First-principles data

* RhCo in C2/m, (001) surface, 17.3 Å film: r2SCAN total magnetic moment per atom 1.49 Bohr magnetons per atom